First-principles data

Task: estimate the rSCAN result for O6TiZr5 in P-6 (remark: doubtful: it includes the strain energy of another functional's geometry).
Answer: energy of mixing from TiO and ZrO in the P-62m structure 20.65 meV/atom